Computed values

C4H4BrCsN2O3 (space group P21/c) was studied in r2SCAN+rVV10, where its energy above the convex hull equals 86 meV per atom, its cohesive energy (E_coh) equals 4.83 eV per atom and its ρ equals 2.76 g/cm³.